Simulation summary

orthorhombic lead sulphite (PbSO3) [Pnma], (0 0 1) face, film 6.8 angstroms in thickness by GGA-PBEsol => electron affinity 2.7 eV
Li2ZrWO6 [R3], V substituting for W, 1 in 4 by BLYP => calculated widest gap near the Fermi level 2.641 eV, calculated gap between filled and empty levels 0.000 eV
monoclinic In2SeS [C2/m], 2D form, 1 ML by LDA => electron affinity 4.1 eV
orthorhombic NiRhCuAl [Pmm2] by MACE-MPA-0 (machine-learned potential) => formation energy -0.3 eV/atom
orthorhombic anhydrous magnesium chloride (MgCl2) [Pmma], 2D form, 3 ML by HSE06 => calculated band gap 5.9 eV; vs measured: bulk MgCl2 (R-3m): band gap 9.2 eV
orthorhombic Ti2NbCN2 [Amm2] by GGA-PBE => density of states within about 0.4 eV of the Fermi level 0.383 states/eV per atom
HfTa3 [Cmmm], (010) surface, 4.7 Å film by LDA => density of states within about 0.2 eV of the Fermi level 1.760 states/eV per atom
rhombohedral MgZn4S4Se [R3m] by r²SCAN => calculated band gap 2.2 eV